According to PBE, NaLiS₂ (sodium lithium sulfide) [P3m1] (P3m1 order with 75% unlike pairs) has an electron effective mass of 0.43 m_e.
According to PBEsol, KInF₄ (potassium indium fluoride) [I4̄m2] has an electron effective mass of 0.70 m_e.